DFT results

PET-OMat-S (machine-learned potential) predicts that CSi2 (C2/m) has a V/N of 12.0 Å3/atom.
PBE+D3(BJ) predicts that GaB₃N₃As (Pmm2) has a V/N of 12.3 Å3/atom.
rev-vdW-DF2 gives AlBN2 (Amm2) (at 3 GPa) a V/N of 9.2 Å3/atom.
PET-OMat-S (machine-learned potential) predicts that MgZnO2 (R-3m) (-1.5% biaxial strain in the (0001) plane) has a V/N of 9.7 Å3/atom.
DFT-PBEsol gives Cr₂Ti₃N₅ (C2/m) (under biaxial strain of -0.8% in the (010) plane) a V/N of 8.8 Å3/atom.
DFT-PBEsol predicts that Ga₄Na₉ (Cmcm) (at 2 GPa) has a V/N of 23.3 Å3/atom.
PBE+D3(BJ) predicts that ZnNTe₃ (C2/m) has a V/N of 23.5 Å3/atom.
DFT (LDA) gives CdSnAs2 (Aem2) a V/N of 27.3 Å3/atom.